{"compound": "Sr2ScTaO6", "space_group": "C2/m, monoclinic", "system": "molybdenum replacing tantalum (MoTa), 1 in 4", "method": "r2SCAN+rVV10", "cell spin magnetic moment [Bohr magnetons]": 1, "maximum atom-resolved spin moment [Bohr magnetons]": 0.566}
{"compound": "Pb4SnS4Se", "space_group": "C2/m, monoclinic", "system": "neutral oxygen interstitial defect (O_{i}), 30-atom cell, from the pure elements", "method": "SCAN+rVV10", "remark": "doubtful: it includes the strain energy of another functional's geometry", "formation enthalpy [eV]": -0.70}
{"compound": "Hf2MnIr", "space_group": "Fm-3m, cubic", "system": "cobalt replacing iridium (CoIr), 1 in 8", "method": "MACE-MPA-0 (machine-learned potential)", "substitution energy [eV]": 1.36}
{"compound": "Fe2PtNi2", "space_group": "P4mm, tetragonal", "method": "GGA-PBEsol", "lattice parameter along the a axis [Å]": 2.591, "unit cell dimension c [Å]": 17.62}
{"compound": "In2Ga2AsSb3", "space_group": "P3m1", "system": "(11-20) surface, 8.8 Å film", "method": "r²SCAN", "average nearest-neighbor distance [Å]": 2.634, "extent of the slab's atomic coordinates along the surface normal [Å]": 7.684, "shortest interatomic distance [Å]": 2.440}
{"compound": "WInO4 (001) surface", "space_group": "P21/c, monoclinic", "system": "10.6 Å film", "method": "r²SCAN", "surface energy σ [J/m2]": 0.55}
{"compound": "Lu4Zr3O12", "space_group": "P-1, triclinic", "system": "vanadium replacing zirconium (site 2 of 2), 1 in 6", "method": "HSE", "calculated HOMO-LUMO gap [eV]": 3.140, "cell spin magnetic moment [Bohr magnetons]": 1, "maximum atom-resolved spin moment [Bohr magnetons]": 0.842}
{"compound": "Mn2TiSe4 (010) surface", "space_group": "Cm, monoclinic", "system": "3.5 Å film", "method": "GGA-PBEsol", "VBM depth below vacuum [eV]": 5.36}
{"compound": "AgAu3In8", "space_group": "P422, tetragonal", "method": "SG4", "max. Γ phonon freq. (computed cell) [cm⁻¹]": 164.1, "energy relative to the composition-weighted average of AgIn2 and AuIn2 in their I4/mcm forms [meV/atom]": -4.293}
{"compound": "HfCr2Al5", "space_group": "C2/m, monoclinic", "system": "titanium replacing hafnium (TiHf), 1 in 4", "method": "r²SCAN", "electronic DOS in a window of about ±0.4 eV centered on the Fermi energy [states/eV per atom]": 0.379, "spin polarization near the Fermi level [%]": -8.91, "cell spin magnetic moment [Bohr magnetons]": 26.36, "maximum atom-resolved spin moment [Bohr magnetons]": 3.259}
{"compound": "KNa2YCl6", "space_group": "R-3, rhombohedral", "method": "GGA-PBEsol", "total (electronic + ionic) dielectric constant": 6.2}
{"compound": "Ba2Ag3In6 (10-10) surface", "space_group": "P-62m, hexagonal", "system": "7.4 Å film", "method": "r²SCAN", "remark": "doubtful", "electronic DOS in a window of about ±0.2 eV centered on the Fermi energy [states/eV per atom]": 0.306}
{"compound": "InAlCl6", "system": "sheet", "method": "r2SCAN+D3(BJ)-ATM", "VBM depth below vacuum [eV]": 8.37}
{"compound": "LiEuO2 (100) surface", "space_group": "Pnma, orthorhombic", "system": "11.3 Å film", "method": "HSE", "VBM depth below vacuum [eV]": 6.18}
{"compound": "Zr3W3Al2C4", "space_group": "P-3m1, trigonal", "system": "vanadium replacing zirconium (6-fold site), 1 in 12", "method": "r²SCAN", "electronic DOS in a window of about ±0.4 eV centered on the Fermi energy [states/eV per atom]": 0.368}
{"compound": "TaPt2", "space_group": "I4/mmm, tetragonal", "system": "aluminum replacing platinum (AlPt), 1 in 18", "method": "SOGGA11", "remark": "doubtful: it includes the strain energy of another functional's geometry", "substitution energy [eV]": 0.05}
{"compound": "Ca4Pt3", "space_group": "R-3m, rhombohedral", "system": "neutral calcium monovacancy (VCa) (5-fold site), 28-atom cell", "method": "HSEsol", "electronic DOS in a window of about ±0.4 eV centered on the Fermi energy [states/eV per atom]": 0.278}
{"compound": "TiPt3CuAg", "space_group": "Pm, monoclinic", "method": "r²SCAN", "electronic DOS in a window of about ±0.4 eV centered on the Fermi energy [states/eV per atom]": 0.409, "energy relative to the composition-weighted average of TiPt3Ag2 and TiPt3Cu2 in their Cmmm forms [meV/atom]": 21.11}
{"compound": "Bi2Sb2S3Se3", "system": "sheet", "method": "HSE", "calculated widest gap in the density of states around EF [eV]": 1.659, "calculated HOMO-LUMO gap [eV]": 1.659}
{"compound": "potassium hexachloroniobate(IV) (K2NbCl6)", "space_group": "P4/mnc, tetragonal", "system": "bromine replacing chlorine (BrCl) (1-fold site), 1 in 24", "method": "AM05", "remark": "doubtful: it includes the strain energy of another functional's geometry", "substitution energy [eV]": 0.40}
{"compound": "ordered HfTaTe0.75Se0.25", "space_group": "I4mm, tetragonal", "method": "HSE06+D3(BJ)", "formation enthalpy [eV per atom]": -0.65}
{"compound": "sodium ozonide (NaO3)", "space_group": "Imm2, orthorhombic", "system": "(010) surface, 8.1 Å film", "method": "vdW-DF", "electronic DOS in a window of about ±0.2 eV centered on the Fermi energy [states/eV per atom]": 0.369}
{"compound": "TaIr", "space_group": "Pmma, orthorhombic", "system": "platinum replacing iridium (PtIr) (site 2 of 2), 1 in 12", "method": "HSE", "substitution energy [eV]": -0.18}
{"compound": "Sr3Zn11", "space_group": "Immm, orthorhombic", "method": "GGA-PBEsol", "lattice parameter along the a axis [Å]": 4.431, "b lattice parameter [Å]": 9.116, "unit cell dimension c [Å]": 13.28}